Within scalar-relativistic Hartree-Fock, an isolated system of two neutral lutetium atoms (classical trajectories on the repulsive branch of the lowest potential curve found, at the stated c.m. energy) (remark: not checked against measurements) is found to have a momentum-transfer cross section (at 100 eV) of 5.23 Å², a momentum-transfer cross section (at 300 eV) of 3.40 Å², a momentum-transfer cross section (at 1000 eV) of 2.05 Å² and a momentum-transfer cross section (at 3000 eV) of 1.22 Å².